1. As-vacancy defect close to the HfO₂-on-GaAs(001) interface (GaAs termination: Ga), distance into GaAs from interface 1 of 1.8 Å, interface 1 being the upper (001) face of GaAs with cation termination, against HfO₂, neighbours 4 Ga: HSE06 hybrid DFT (remark: one site in one model; one charge is only metastable; includes a wider rearrangement of the stack; not converged with the cell's size; this method missed its lab check) thermodynamic charge-state transition energy (-1/-2) from the valence band top of GaAs 1.70 eV, energy from the -1/-2 defect transition level up to the GaAs CBM -0.45 eV, -1/-2 CTL referenced to the VBM of amorphous HfO₂ 3.87 eV, depth of the (-1/-2) defect level below the conduction band edge of amorphous HfO₂ 1.68 eV
2. interstitial H near the Al₂O₃/GaAs(001) interface, the GaAs being As-terminated, 2.4 Å into the GaAs from interface 2, the lower As-terminated (001) face of GaAs against Al2O3, bonded to 1 As at charge +1, bonded to 1 Ga at charge -1: HISS (remark: one site in one model; a metastable level in HSE06; its depth differs with its charge; the same calculation in HSE06 missed its lab check) thermodynamic charge-state transition energy (0/-1) from the valence band top of GaAs 0.15 eV